Task: estimate the LC-ωPBE result for a three-coordinate Ge site (all three neighbors Si) close to the interface in SiO₂-covered unstrained Si₀.₇₅Ge₀.₂₅(001) (0.5 Å into the Si0.75Ge0.25 from interface 2, total charge 0, reaction: Ge• + HF → Ge-F + H) (remark: one path at one site in one model; the released atom ends up bonded, not free; the products have a lower arrangement; not checked against measurements).
Answer: energy of the final state relative to the neutral dangling bond alone and HF in the gas -0.09 eV

Q: What does RPBE give for a lone Au adatom at a step of V(110) whose edge runs along a close-packed row (remark: the program warned about an electronic state)?
A: The energy at the step's foot relative to the terrace is -0.168 eV.